We ran DFT (PBEsol) on a (100)-oriented surface of Zn₃Se₂Te in I4̄m2 (slab thickness = 8.2 Å) and found that its CBM depth below vacuum is 3.73 eV.
When a (001)-oriented surface of TlZnCl₃ in C2/m (slab thickness = 19.4 Å) is calculated with HSE12 (remark: doubtful: the cell may not be fully relaxed), the CBM depth below vacuum is 2.46 eV.
When a (100)-oriented surface of Sr₂MgSb₂ in Cmc2₁ (slab thickness = 9.5 Å) is calculated with HISS, the CBM depth below vacuum is 2.85 eV.
We ran MGGAC on the (11-20) surface of CeTi2O6 in P-31m (7.6 Å film) and found that its CBM depth below vacuum is 5.39 eV.